First-principles data

Formula; Space group; Case; Method; Result
MgRuNiGa; F-43m; neutral antisite Ni on the Ru sublattice (NiRu), calculated in a cell of 32 atoms; r2SCAN; "average outward breathing displacement of the defect's nearest neighbours -0.018 Å; maximum host-atom displacement 0.041 Å"
RbGaPH; P3m1; -; PBEsol; "single-crystal elastic constant C13 20.28 GPa; single-crystal elastic constant C33 45.47 GPa; single-crystal elastic constant C44 25.49 GPa; isotropic Poisson ratio (VRH) 0.230; polycrystalline longitudinal sound velocity 4.424 km/s; shear sound speed (polycrystalline) 2.620 km/s"